Calculated properties

Compound & System & Method & Remark & Vacancy-mediated migration barrier into an adjacent Ta vacancy [eV] \\
\hline
Y on Ta's site in amorphous Ta2N & mean over sites & PBEsol on r2SCAN geometries & not checked against measurements; a learned potential made the glass; some hops end in hardly any well; only 2 sites gave a value; sites were chosen for an easy hop of the host's atom & 0.69 \\